Simulation summary

| Compound | Symmetry | Theory | Highest principal refractive index n_max (λ → ∞) | Oscillator energy in the single-oscillator model of refractive index dispersion [eV] |
|---|---|---|---|---|
| CaGe4O9 | P321 | r2SCAN with the gap of HSE06, with independent particles | 1.78 | 11.2 |